{"formula": "Cs2S", "sg": "Fm-3m", "experiment": "Cs2S (Pnma): formation enthalpy -339 kJ/mol (298 K)", "xc": "HSE06+D3", "formation energy per atom [eV atom⁻¹]": -1.23}
{"formula": "Ta4SrO11", "sg": "#182", "case": "(10-10) surface plane", "xc": "r²SCAN", "surface energy σ [J/m2]": 1.23}
{"formula": "AlGa2Be8Ag3O14", "sg": "#164", "xc": "HSE", "computed smallest valence-to-conduction band separation at the same k-point [eV]": 3.53}
{"formula": "NdAsSe", "sg": "#44", "xc": "r2SCAN+rVV10", "mean atomic volume [Å3/atom]": 24.1}
{"formula": "Al4O11As2", "sg": "#2", "case": "temperature: 300", "xc": "HSE06+D3", "BTE-predicted c-direction phonon thermal conductivity κph at 300 K in HSE06 [W/(m·K)]": 2.48}
{"formula": "ordered PtSe0.5S0.5", "sg": "#115", "xc": "r²SCAN", "lattice contribution to the thermal conductivity at 300 K, maximized over direction (Boltzmann equation, r2SCAN functional) [W/(m·K)]": 51.55}
{"formula": "SbICl2", "sg": "Pnma", "xc": "r2SCAN+D3", "lattice energy (E_latt) [kJ mol⁻¹]": 78.7, "E_latt (no dispersion correction) [kJ mol⁻¹]": 38.2}
{"formula": "BeBiSiBO6", "sg": "#29", "xc": "HSE", "computed band gap Eg [eV]": 4.55}